Simulation summary

Ta2Mo2O11 (C2/m) / DFT-r2SCAN / ε_∞ 4.77 / minimum optical phonon frequency at q = 0 38 cm⁻¹ / frequency of the highest optical mode at the Γ point (LO–TO splitting included) 1054 cm⁻¹ / average polar-mode frequency ⟨ω⟩ 196 cm⁻¹
PbGe2Te3 (P3m1), temperature: 300 / r2SCAN+rVV10 / LTC in the direction of easiest heat flow at 300 K from the phonon Boltzmann equation at the r2SCAN level 1.25 W m⁻¹ K⁻¹ / κ_L (avg., isotopically pure, 300 K, r2SCAN-BTE) 1.09 W m⁻¹ K⁻¹ / four-phonon scattering fraction for heat-carrying modes at 300 K from the Boltzmann transport equation with r2SCAN 14.0 % / mean free path above which phonons carry half of the heat at 300 K (Boltzmann transport, r²SCAN) 6.4 nm / lattice contribution to the thermal conductivity along a at 300 K (Boltzmann transport, r2SCAN functional) 1.25 W m⁻¹ K⁻¹ / phonon thermal conductivity along b at 300 K from r²SCAN Boltzmann transport calculations 1.25 W m⁻¹ K⁻¹